- ZnSnSrSb$_{2}$ [Cmc2$_{1}$]: r²SCAN (remark: doubtful: it relaxed to a cell whose proportions differ from the given one's by over 8%) lowest zone-center optical phonon frequency (negative if imaginary) 40.24 cm⁻¹
- In$_{2}$Ni$_{3}$W [P4/mmm], on the lattice of WNi3Mg2: GGA-PBEsol lowest zone-center optical phonon frequency (negative if imaginary) 83.18 cm⁻¹
- BiTlS$_{2}$ [R3m]: PET-OMat-S (machine-learned potential) lowest zone-center optical phonon frequency (negative if imaginary) 34.93 cm⁻¹
- NbAu$_{3}$Te$_{4}$ [P$\bar{4}$3m], -1% biaxial strain in the (110) plane: r²SCAN lowest zone-center optical phonon frequency (negative if imaginary) 35.31 cm⁻¹, ε$_{∞}$ (isotropic average) 9.880, n$_{∞}$ (orientational average) 3.143
- Pb$_{3}$SrS$_{4}$ [R$\bar{3}$m], +1% uniaxial strain along [1-100], other dimensions held: GGA-PBEsol lowest zone-center optical phonon frequency (negative if imaginary) 35.53 cm⁻¹
- CsRbCd2P2 [P4mm]: PET-MAD-S 1.6+D3(BJ) (machine-learned potential) lowest zone-center optical phonon frequency (negative if imaginary) 66.19 cm⁻¹
- SrAg2Ga [R-3m], +1.6% uniaxial strain along [1-100]: r²SCAN lowest zone-center optical phonon frequency (negative if imaginary) 41.52 cm⁻¹
- ordered Hf$_{0.5}$Zr$_{0.5}$TaGe [I4mm], -0.5% uniaxial strain along [110]: MACE-MPA-0 (machine-learned potential) lowest zone-center optical phonon frequency (negative if imaginary) 84.96 cm⁻¹